Simulation summary

compound; space group; system; method; remark; result
Pb4Sn3S5Se2; Cm; neutral Li interstitial, 42-atom cell; DFT-r2SCAN; -; maximum displacement of a host atom from its unrelaxed position 0.374 Å
La2Ir3PdAl4; P-4m2; neutral Al-on-Pd antisite, 40-atom cell, from the pure elements; OFR2; doubtful: it includes the strain energy of another functional's geometry; E_f 1.18 eV